Calculated properties

* the reaction AlClI* → AlI* + Cl* on Al/Cu-terminated η2-CuAl(001) (axes b < c < a): r2SCAN+rVV10//rev-vdW-DF2 (remark: the same calculation in rev-vdW-DF2 missed its lab check) activation barrier from the adsorbed reactant 0.67 eV
* α-cristobalite SiO2(101) with 4.9 NH2 per nm², O atom (in C4H10AlO; bonded to C and Al; accepting an H bond from N) of the adsorbed product of the step N-H* + AlMe2(OiPr) → N-AlMe(OiPr)* + CH4, coverage 0.61 per nm²: HSE06 ΔSCF on r2SCAN+rVV10 geometries (remark: not checked against measurements; one of several forms of this termination; the surface is metastable, as it has a lower form; the product may have lower forms) core-level O 1s binding-energy shift (relative to O bonded to C and Al in gaseous AlMe2(OiPr)) -1.74 eV
* aqueous conversion of [Co(C2H3O2)2(H2O)4]⁺ (octahedral, singlet, ligand bound by 2 carboxyl O) to [Co(C2H3O2)2(H2O)3]⁺ (octahedral, singlet, ligand bound by 3 carboxyl O), balanced by liquid water; ligand, in any protonation state: acetate: ωB97M-V/SMD//B3LYP-D4 with no outer waters (remark: not checked against measurements) standard Gibbs energy change at 25 °C 4.2 kJ/mol
* amorphous indium gallium zinc oxide with an atomic ratio of In:Ga:Zn = 5:1:6, In atom (neighbours O at 2.00, 2.06, 2.08 and 2.09 Å; nearest metal Zn at 3.03 Å; 2.82 Å from the defect) at an O vacancy with one H 3.5 Å away (charge 0; as H on metal; the missing O was bonded to 3 In; the metals nearest to the vacant site are In at 2.0 Å, In at 2.3 Å, In at 2.5 Å, In at 2.8 Å and Zn at 3.4 Å): DFT (r2SCAN) (remark: not checked against measurements; a learned potential made the glass; it may ionize in a larger cell; this method's Ga and In couplings were 30 to 70% too small in two measured radicals; the isotropic part lacks core polarization; this form is never the stable one in HSE06) isotropic ¹¹⁵In hyperfine coupling 54.5 MHz, principal ¹¹⁵In hyperfine value (smallest in size) 50.6 MHz, principal ¹¹⁵In hyperfine value (middle in size) 51.7 MHz, principal ¹¹⁵In hyperfine value (largest in size) 61.2 MHz
* hydrogen-passivated germanium (001) surface with 2×1 periodicity, reaction Cl(g) + H* → HCl(g) (abstraction by a radical) at a surface Ge atom, 2.56 nm² cell: r2SCAN+rVV10 (remark: an electron probably moves on adsorption; other bonds change too; the surface has already gained unpaired spins) zero-point correction to the adsorption energy before reaction 0.03 eV
* 4H-SiC(000-1), with one H on each top C atom, after replacing 9.2 H per nm² by Cl, removal of one surface atom as CCl4(g), 0.98 nm² cell: rev-vdW-DF2//r2SCAN+rVV10 (remark: not checked against measurements; a rebuilt layer, which a real surface needn't reach; an upper bound; on the hexagonally stacked one of this polytype's two terraces) removal energy (at the easiest site found, with any ligands taken from the surface) 10.79 eV
* amorphous indium gallium zinc oxide with an atomic ratio of In:Ga:Zn = 2:1:1, O atom (bonded to 1 In, 1 Ga and 1 Zn; 3.07 Å from the defect) at an O vacancy (charge +2; the missing O was bonded to 1 In, 2 Ga and 1 Zn; nearest metals In at 1.9 Å, Ga at 2.2 Å, Zn at 2.2 Å, Ga at 2.3 Å and Zn at 2.9 Å): LAK on r2SCAN geometries (remark: such values missed their lab check; a learned potential made the glass) quadrupole coupling C_Q of ¹⁷O -2.73 MHz
* silicon-rich a-SiN:H ([H] = 13 at.%, cell composition Si<sub>52</sub>N<sub>56</sub>H<sub>16</sub>), one He atom, at one cell's lowest site, centred 2.14 Å from the nearest atom of the undisturbed glass, closest contact He to H 2.16 Å: PBE0-D3(BJ) on r2SCAN+rVV10 geometries (remark: not checked against measurements; the glass is a bond-switching model) solution energy (from the free gas, negative if bound) 0.04 eV
* amorphous indium gallium zinc oxide with an atomic ratio of In:Ga:Zn = 1:3:6, O atom (bonded to 1 Ga and 3 Zn; 3.44 Å from the defect) at an O vacancy (charge +2; the missing O was bonded to 2 Ga and 1 Zn; nearest metals Ga at 1.8 Å, Zn at 1.9 Å, Ga at 2.7 Å, In at 3.1 Å and Zn at 3.1 Å): LAK on r2SCAN geometries (remark: such values missed their lab check; a learned potential made the glass) quadrupole coupling C_Q of ¹⁷O -2.39 MHz
* aqueous [Ce(C3H2O4)3(H2O)2]³⁻, distorted square antiprismatic, doublet, ligand bound by 6 carboxyl O; ligand, in any protonation state: malonate: B3LYP-D4/C-PCM with no outer waters O-H bond length of the most positive H 0.970 Å, zero-point energy 543.9 kJ/mol, coordination number of Ce 8
* process that consumes Ti(C<sub>6</sub>H<sub>6</sub>)<sub>2</sub>(g), 2 SiHCl<sub>3</sub>(g) and 20 H<sub>2</sub>(g) to deposit TiSi<sub>2</sub>(s) and evolve 12 CH<sub>4</sub>(g) and 6 HCl(g): CCSD(T) with measured sublimation enthalpies and rev-vdW-DF2's formation energy of the solid reaction enthalpy at 298 K -8.48 eV
* wurtzite GaN (P6<sub>3</sub>mc), pair made of a Cd atom occupying a Ga lattice site and an As atom occupying a N lattice site, charge 0, spin 1/2, about Cs symmetry, nucleus: Cd with 3 N at 2.12 to 2.13 Å and 1 As at 2.47 Å, part of the defect, 2.47 Å from the atom with the most spin: hybrid DFT (HSE06) net spin on the atom (in its Voronoi cell) 0.099 electrons, net s spin on the atom (in its PAW sphere) -0.009 electrons, net p spin on the atom (in its PAW sphere) 0.049 electrons, net d spin on the atom (in its PAW sphere) 0.043 electrons, net f spin on the atom (in its PAW sphere) 0.005 electrons
* the product complex of the gas-phase ligand exchange TaBr5 + GeH4 → TaHBr4 + GeH3Br, singlet: PBE0-D3(BJ)//ωB97X-D3(BJ) (remark: not checked against measurements) enthalpy at 298 K relative to the separated reactants 17.6 kJ/mol
* organosilicate glass (SiCOH) with 25% of its bridges as Si-CH<sub>2</sub>-Si (Si<sub>32</sub>C<sub>16</sub>O<sub>48</sub>H<sub>32</sub> model), reaction Si-C + HBr → Si-Br + H-C of one molecule with one Si-C bond, at one 1.84 Å bond picked as typical, with the attacked Si bonded to 3 O and 1 C, and the leaving C to 2 H and 2 Si at angles of 110°, 110° and 110° to the bond, with the molecule beside it, before it reacts: r2SCAN+rVV10 (remark: the glass is a bond-switching model) Bader charge of the attacked Si 3.15 e, Bader charge of the leaving C -1.46 e, Bader charge of the molecule's Br -0.26 e, Bader charge of the transferred H 0.24 e
* Pt monomer at an A step (square microfacet) on Ir(111): DFT-PBEsol (remark: the same calculation in r2SCAN+rVV10 missed its lab check on barriers) hopping barrier on the upper terrace 0.283 eV, hopping barrier along the step's foot 0.912 eV, barrier for descending the step by a hop, from its upper edge 0.390 eV, Ehrlich-Schwoebel barrier by a hop (descent saddle less terrace saddle) -0.154 eV, barrier for descending the step by exchange, from its upper edge 0.820 eV, Ehrlich-Schwoebel barrier by exchange (descent saddle less terrace saddle) 0.276 eV
* elementary step SiH<sub>2</sub>Cl<sub>2</sub>* → SiH<sub>2</sub>Cl* + Cl* on the F-precovered (10.1 per nm²) Si-terminated RhSi(011) surface of MnP type, axes b < a < c, 1.58 nm² cell: harmonic transition-state theory on rev-vdW-DF2 (remark: this method missed its lab check on clean surfaces' barriers; the surface itself rearranges; the layer rearranges into a lower form than its reference; the layer has a lower arrangement that the search missed; counts from the reactant's rearranged layer; the top may be too high, as its layer is in a higher form than the reactant's; may include a further rebuilding of the surface; only an estimate, as no saddle converged) log10 of the forward rate constant in s⁻¹ (200 °C) 8.3, log10 of the forward rate constant in s⁻¹ (300 °C) 9.0, log10 of the forward rate constant in s⁻¹ (400 °C) 9.5
* a single Co adatom on Ta(110) with Sb in a quarter of its top layer: RPBE (remark: not checked against measurements; the adatom is metastable, as it's lower once it enters or rearranges the surface; the adatom is partly embedded, or the surface buckles under it; functionals disagree on its spin; the added element's arrangement is assumed) hopping diffusion barrier in the easiest direction 0.817 eV, barrier for exchange with a surface atom 0.204 eV
* Al<sub>2</sub>MgO<sub>4</sub> spinel (Fd-3m), W atom occupying an Al lattice site: DD-RSH-CAM zero phonon line (electron capture at charge +2) 5.15 eV, relaxation energy (electron capture at charge +2) 1.34 eV, mean phonon energy (electron capture at charge +2) 91 meV, lower bound on the Huang Rhys factor (electron capture at charge +2) 14.7, classical barrier to nonradiative capture (electron capture at charge +2) 2.70 eV, emission peak if radiative (electron capture at charge +2) 3.81 eV
* Pd at the Ru(0001)/O-terminated α-quartz SiO<sub>2</sub>(0001) coincidence interface, one solute atom per 0.82 nm², matched at 13:4 surface cells, rotated by 13.9°, SiO2 strained by -0.9% and -0.9%: RPBE (remark: not checked against measurements; an idealized interface, with no sites tried inside the SiO2) segregation energy from a substitutional site in bulk Ru (negative if bound) (most stable site) -0.76 eV
* H abstraction from the dmbd ligand, Ru(dmbd)(CO)<sub>3</sub>* → Ru(CH<sub>3</sub>C(CH)C(CH<sub>2</sub>)CH<sub>3</sub>)(CO)<sub>3</sub>* + H*, on CO-covered Ru(10-15) (5.9 nm⁻²), 1.69 nm² cell, dmbd: 2,3-dimethylbutadiene: r2SCAN+rVV10//rev-vdW-DF2 (remark: the same calculation in rev-vdW-DF2 missed its lab check on clean surfaces' barriers) activation barrier from the adsorbed reactant 0.79 eV
* diamond (110) face with all other surface sites capped by H atoms, reaction C2H2(g) → C2H2* (addition to dangling bonds; one C atom bonds to each site) at two top atoms that face each other across a trough (bare C and bare C), 1.07 nm² cell: transition-state theory on ωB97M-V//r2SCAN+rVV10 (remark: r2SCAN+rVV10 missed its lab check on barriers) log10 of the rate of crossing the barrier in s⁻¹ (from the gas at 1 Torr, per free site, 700 °C) 1.5, log10 of the rate of crossing the barrier in s⁻¹ (from the gas at 1 Torr, per free site, 900 °C) 1.9, log10 of the rate of crossing the barrier in s⁻¹ (from the gas at 1 Torr, per free site, 1100 °C) 2.2, log10 of the rate constant of crossing the barrier in s⁻¹ (from the adsorbed state, 700 °C) 8.5
* interstitial O near the interface of amorphous ZrO2 on amorphous Al2O3, 0.2 Å into the amorphous Al2O3 from interface 2, bonded to 1 Al + 1 O + 2 Zr at charge 0, bonded to 2 Al + 1 Zr at charge -2: HISS (remark: one site in one model; a metastable level in HSE06; the defect moves or rebonds away from this site; not converged with the cell's size; its depth differs with its charge; the same calculation in HSE06 missed its lab check) transition level above valence band of amorphous ZrO2 (-1/-2) 2.01 eV
* polar orthorhombic HfO<sub>2</sub> (space group Pca2_1) with 6.25% of the cations replaced by Y and 3.12% by W, stress-free, one quasi-random Hf29Y2WO64 cell, single domain, axis 1 the long one and 3 along the polarization as counted from fluorite: hybrid DFT (HSE06) (remark: not checked against measurements) elastic constant C44 95 GPa, elastic constant C55 84 GPa, elastic constant C66 126 GPa
* SrF2(111), reaction Sr(OCH3)* + F* + Si(CH3)3(OCH3)(g) → Sr(OCH3)2* + SiF(CH3)3(g) at a top Sr atom (originally bonded to 7 F), 1.29 nm² cell: rev-vdW-DF2//r2SCAN+rVV10 (remark: not checked against measurements) reaction energy of the ligand's uptake 0.34 eV